When GaSb:Zn ([Zn] = 10^20.15 cm⁻³, growth temperature 700 °C, anion share 0.75) is calculated with HSE (33% exact exchange) defect energies in mass action (remark: in holes, at the solubility limit), the log10 of the doping limit in cm⁻³ is 20.53.